Computed values

Calculations on an O atom (bonded to 1 In and 2 Ga; 2.72 Å from the defect) at an O vacancy (charge +2; the missing O was bonded to 2 In and 1 Ga; nearest metals Ga at 2.1 Å, In at 2.5 Å, In at 2.5 Å, Ga at 2.6 Å and Ga at 3.3 Å) in amorphous InGaZnO4 with LAK on r2SCAN geometries (remark: such values missed their lab check; a learned potential made the glass) yield a ¹⁷O quadrupolar coupling constant C_Q of 4.82 MHz.
Calculations on a freestanding (100)-oriented rutile SnO₂ (P42/mnm) film 6 cation layers thick (2×1 lateral supercell (A = 30 Å²), top and bottom surfaces each carrying 2 HCl) with r2SCAN on r2SCAN+rVV10 geometries (remark: not checked against measurements; sensitive to the arrangement of H) yield an absolute difference in E_vac between the top and bottom surfaces of 0.00 eV.
Calculations on the band of the O-H stretch of hydrogen-bonded OH bonded to two Al (one mode per cell) at the reacting site after the step O-H* + MoOCl4 → O-MoOCl3* + HCl on hydroxylated α-Al2O3(0001), with 15.3 bridging OH per nm² (1.4 nm² cell) with r2SCAN+rVV10 (remark: such values missed their lab check in r2SCAN+rVV10; the product may have lower forms; rough for a hydrogen-bonded group) yield an anharmonic frequency (Morse estimate) of 3512 1/cm.
Calculations on a free-standing HfO₂ slab (parent phase: monoclinic P21/c, orientation: (010), cation layers: 6) (1 O_ads (peroxide)/26 Å² on each face) with LDA on r2SCAN+rVV10 geometries (remark: not checked against measurements) yield a surface energy γ (mean of both faces, relative to the crystal and free O2 at 0 K) of 1.4 J/m2, a total energy referenced to the bulk monoclinic (P21/c) crystal and isolated O₂ molecules at T = 0 K of 392.6 meV per cation, an energy to add oxygen from O₂ to the adsorbate-free film as peroxide, per added atom (negative if downhill) of -0.494 eV and an absolute difference in E_vac between the top and bottom surfaces of 0.00 eV.
Calculations on the gas-phase reaction TaF5 + SiH4 → TaHF4 + SiH3F with ωB97M-V//PBE0-D3(BJ) in PySCF (remark: not checked against measurements) yield a reaction enthalpy change, ΔH_rxn (298 K) of 51.2 kJ mol⁻¹.
Calculations on the bond scission of adsorbed CH₂ that gives CH* and H* on ruthenium (10-15) with r2SCAN+rVV10//rev-vdW-DF2 (remark: the same calculation in rev-vdW-DF2 missed its lab check) yield an E_a from the adsorbed reactant of 0.34 eV.
With PBEsol, we obtain for diffusion of the Si self-interstitial along the Σ5 (310)[001] symmetric tilt grain boundary in fluorite NiSi2 (remark: not checked against measurements; the defect's lowest form includes an antisite, and might come apart) a diffusion barrier along [001] of 0.91 eV.
With harmonic transition-state theory on optB88-vdW//rev-vdW-DF2, we obtain for the elementary step RhCl(CO)₂* → Rh(CO)₂* + Cl* on NH-covered Rh(111) with 4.0 preadsorbed NH per nm² (supercell area of 1.01 nm²) (remark: the same calculation in rev-vdW-DF2 missed its lab check on clean surfaces' barriers; may be too fast, as any rise to the separated fragments isn't counted) a log10(k_f/s⁻¹) at 200 °C of 7.7, a log10(k_f/s⁻¹) at 300 °C of 8.7, a log10(k_f/s⁻¹) at 400 °C of 9.4 and a decadic logarithm of the reactive sticking coefficient at 300 °C in the absence of blocking by the layer of 0.0.
With PBEsol ΔSCF on r2SCAN geometries, we obtain for a H–Sn defect pair (Hᵢ–Sn_Si) in low quartz (silicon(IV) oxide) (charge -1, atom: O with 1 Si at 1.58 Å and 1 Sn at 2.08 Å, 1.7 Å from the defect) (remark: such values missed their lab check) an O 1s binding energy shift with respect to the pristine bulk of -3.03 eV.
With PBE0-D3(BJ)/SMD//B3LYP-D4, we obtain for the aqueous cleavage of the Si-O bond of SiF2-O in the ring SiF2O(SiH2O)4 (a cluster model of SiO2) by HF with H3O⁺ (3 further explicit waters, etchant at 1 mol/L, its parts already together, associative path) (remark: this method missed its lab check) a ΔG of the reactant complex vs. separated reactants (25 °C) of 33.6 kJ mol⁻¹, a Gibbs energy of activation for TS1 measured from the separated reactants (Si-F formation and H transfer, 25 °C) of 55.4 kJ mol⁻¹, a Gibbs free energy of the first intermediate (adduct) relative to the separated reactants at 25 °C of 41.6 kJ mol⁻¹, a G(INT2, adduct) − G(separated reactants) at 25 °C of 50.6 kJ mol⁻¹ and a ΔG_PC relative to isolated reactants (T = 25 °C) of 34.6 kJ mol⁻¹.
With r²SCAN, we obtain for an O atom (bonded to 2 In and 2 Zn; 3.24 Å from the defect) at interstitial H (charge +1; as a hydroxyl; nearest metals Zn at 2.3 Å, Zn at 2.5 Å, In at 2.7 Å, Zn at 2.7 Å and In at 2.9 Å) in amorphous indium zinc oxide with an atomic In:Zn ratio of 1:1 (remark: not checked against measurements; a learned potential made the glass; includes a lasting rearrangement of the glass; without the cell's charged background, about 0.2 eV higher per unit of positive charge; with the core hole its sign may differ) a ΔE_B(O 1s, initial state) with respect to the pristine-film O average of 0.20 eV and an initial-state O 1s core-level shift (CLS) from the same atom's binding energy in the pristine structure of -0.13 eV.
Calculations on Pca2₁ HfO₂ with 6.25% Ce on the cation sites (fully relaxed, one Hf₃₀Ce₂O₆₄ special quasirandom structure (SQS), single-domain, x_1 along the long axis and x_3 along P, with P referenced to fluorite) with PBEsol (remark: not checked against measurements) yield a piezoelectric coefficient d33 of -2.3 pm/V, a piezoelectric coefficient d31 of -2.5 pm/V, a piezoelectric coefficient d32 of -1.9 pm/V, a piezoelectric coefficient d15 of -2.2 pm/V, a piezoelectric coefficient d24 of 7.7 pm/V and a d33,f of a substrate-clamped film along the c axis of -3.74 pm/V.